Computed values

Calculations on Nb$_{2}$CrIr [P4/mmm] with LAK yield a density of states within about 0.4 eV of the Fermi energy of 0.667 states/eV per atom.
Calculations on RuBC [P2$_{1}$/m] (2/2 superlattice) with TM yield a density of states within about 0.4 eV of the Fermi energy of 0.418 states/eV per atom.
Calculations on Zr$_{6}$GeBi$_{2}$ [P$\bar{6}$] with GGA-PBEsol yield a density of states within about 0.4 eV of the Fermi energy of 0.742 states/eV per atom.
Calculations on VFeNi$_{2}$ [P4/mmm] with TPSS (remark: doubtful) yield a density of states within about 0.4 eV of the Fermi energy of 0.703 states/eV per atom, a spin polarisation near the Fermi level of -81.25 % and a maximum spin magnetic moment on a single atom of 2.014 Bohr magnetons.
Calculations on zircon-type yttrium chromate(V) with r²SCAN yield a density of states within about 0.4 eV of the Fermi energy of 0.369 states/eV per atom, a spin polarisation near the Fermi level of 99.96 % and a maximum spin magnetic moment on a single atom of 1.023 Bohr magnetons.
With r²SCAN, we obtain for Nb$_{6}$TeS [F4$_{1}$32] (2/2 superlattice) a density of states within about 0.4 eV of the Fermi energy of 0.563 states/eV per atom.
Calculations on AgInTe$_{2}$ (silver indium ditelluride) [Pmn2$_{1}$] with SOGGA yield a density of states within about 0.4 eV of the Fermi energy of 0.118 states/eV per atom.
With r²SCAN, we obtain for ZrTiGaC [Pm] (2/2 superlattice) a density of states within about 0.4 eV of the Fermi energy of 0.408 states/eV per atom.
With GGA-PBEsol, we obtain for BaSrNi2S6 [P-3m1] (2 + 2 superlattice) (remark: doubtful: the average over energy may be far from the value at the Fermi level itself, and can even change the other way) a density of states within about 0.4 eV of the Fermi energy of 0.538 states/eV per atom.
With LDA, we obtain for SrNiRuSiGe [Imm2] (1 + 1 superlattice) a density of states within about 0.4 eV of the Fermi energy of 0.454 states/eV per atom.
With r²SCAN, we obtain for Sr4Pt2AuZn [P-6m2] a density of states within about 0.4 eV of the Fermi energy of 0.566 states/eV per atom.
Calculations on PtMn$_{2}$Ni$_{2}$ [P4/m] (1/1 superlattice) with PBEsol+SOC yield a density of states within about 0.4 eV of the Fermi energy of 0.885 states/eV per atom, a maximum spin magnetic moment on a single atom of 3.469 Bohr magnetons and a largest absolute orbital contribution to an atom's magnetic moment of 0.040 Bohr magnetons.
With WC, we obtain for Nb$_{3}$Ta$_{2}$Mo$_{2}$ [R$\bar{3}$m] a density of states within about 0.4 eV of the Fermi energy of 0.976 states/eV per atom.
With HSE, we obtain for Co3Ni3Pt2 [Pmmn] (2 + 2 superlattice) a density of states within about 0.4 eV of the Fermi energy of 0.337 states/eV per atom, a spin polarisation near the Fermi level of -40.39 % and a maximum spin magnetic moment on a single atom of 2.218 Bohr magnetons.
Calculations on TaNi$_{3}$Al$_{2}$ [P4/mmm] with r2SCAN-L yield a density of states within about 0.4 eV of the Fermi energy of 0.666 states/eV per atom.
With HISS, we obtain for NiGe$_{2}$ (nickel digermanide) [Pnnm] a density of states within about 0.4 eV of the Fermi energy of 0.237 states/eV per atom.
Calculations on Cu$_{2}$GeSTe$_{2}$ [Imm2] with SG4 yield a density of states within about 0.4 eV of the Fermi energy of 0.320 states/eV per atom.
With GGA-PBEsol, we obtain for WB$_{2}$ (tungsten diboride) [R$\bar{3}$m] a density of states within about 0.4 eV of the Fermi energy of 0.275 states/eV per atom.
Calculations on LaWN$_{2}$ [P4/mmm] with HSE yield a density of states within about 0.4 eV of the Fermi energy of 0.265 states/eV per atom.
Calculations on CoCu$_{3}$ [I4/mmm] with r²SCAN yield a density of states within about 0.4 eV of the Fermi energy of 0.428 states/eV per atom, a spin polarisation near the Fermi level of -33.75 % and a maximum spin magnetic moment on a single atom of 1.864 Bohr magnetons.
With N12, we obtain for Hf2CoNi [P21/m] a density of states within about 0.4 eV of the Fermi energy of 0.743 states/eV per atom.
Calculations on BaLaLuO2 [P4/mmm] (1 + 1 superlattice) with SCAN yield a density of states within about 0.4 eV of the Fermi energy of 0.667 states/eV per atom.
Calculations on TaNbCo$_{3}$Ru [P2/m] (1/1 superlattice) with mBEEF yield a density of states within about 0.4 eV of the Fermi energy of 0.904 states/eV per atom, a spin polarisation near the Fermi level of 1.67 % and a maximum spin magnetic moment on a single atom of 1.453 Bohr magnetons.
Calculations on HfZrC2 [P63/mmc] with r2SCAN-L yield a density of states within about 0.4 eV of the Fermi energy of 0.179 states/eV per atom.
Calculations on Ag$_{4}$InGa [Amm2] (1/1 superlattice) with LDA yield a density of states within about 0.4 eV of the Fermi energy of 0.281 states/eV per atom.
Calculations on Au2Zn3Cu3 [Pmmn] (2 + 2 superlattice) with BEEF-vdW yield a density of states within about 0.4 eV of the Fermi energy of 0.296 states/eV per atom.
Calculations on L10 TiIr with r²SCAN yield a density of states within about 0.4 eV of the Fermi energy of 0.844 states/eV per atom.
With GGA-PBEsol, we obtain for MgZrCo2Ni2 [P-4m2] (2 + 2 superlattice) a density of states within about 0.4 eV of the Fermi energy of 0.958 states/eV per atom, a spin polarisation near the Fermi level of -24.05 %, a maximum spin magnetic moment on a single atom of 0.751 Bohr magnetons, a spin-orbit-induced magnetic anisotropy energy (positive for an easy axis) of -0.021 meV/atom, a magnetocrystalline anisotropy energy per unit volume (positive values favor an easy axis) of -0.268 MJ/m³ and an orbital magnetic moment of the most magnetic element of 0.050 Bohr magnetons.
Calculations on KErO2 [R-3m] with GGA-PBEsol (remark: doubtful) yield a density of states within about 0.4 eV of the Fermi energy of 1.200 states/eV per atom.
With HSE, we obtain for δ-tungsten mononitride a density of states within about 0.4 eV of the Fermi energy of 0.428 states/eV per atom.
Calculations on Sc$_{2}$Cu$_{4}$Al$_{3}$Ga$_{3}$ [P6/mmm] (1/1 superlattice) with GGA-PBEsol yield a density of states within about 0.4 eV of the Fermi energy of 0.315 states/eV per atom.
Calculations on Ti$_{3}$Hf [P6$_{3}$/mmc] with AM05 yield a density of states within about 0.4 eV of the Fermi energy of 1.281 states/eV per atom.